DFT results

- ordered Mg0.2Cd0.2Hg0.6Te (space group Cm, monoclinic), As_Te (next to 3 Cd and 1 Hg), 1 in 15: HSE06 substitution energy E_sub 1.67 eV
- ordered SrS0.8Se0.2(100) slab (space group C2/m, monoclinic), 18.4 Å film: MACE-MPA-0 (machine-learned potential) surface energy γ 1.03 J m⁻²
- LaBaNO(100) slab (space group Pca21, orthorhombic), 11.1 Å film: HSE06 mean NN distance 2.359 angstrom, slab thickness between the outermost nuclei 8.644 angstrom, closest atom–atom distance 2.151 angstrom
- B4PAsSb2(11-20) slab (space group R3m, rhombohedral), 3.5 Å film: LDA electron affinity (EA) 4.18 eV
- AlAg5 (space group P4/mmm, tetragonal), neutral Va_Ag (site 2 of 3), 24-atom cell: PBEsol density of electronic states g(E) within roughly 0.4 eV on either side of the Fermi level 0.298 states/eV per atom
- ordered InSe0.5S0.5 (space group Pmn21, orthorhombic), 2D form, 2 layers: HSE06+D3 cleavage energy 0.19 J m⁻²
- RuSbAs(010) slab (space group P21/c, monoclinic), 12.8 Å film: HISS+SOC calculated band gap 0.79 eV
- Zn2Cd5S7 (space group Cm, monoclinic), neutral Va_Zn (site 2 of 2), 28-atom cell, from the pure elements: PET-OMat-S+D3(BJ) (machine-learned potential) defect formation energy 4.14 eV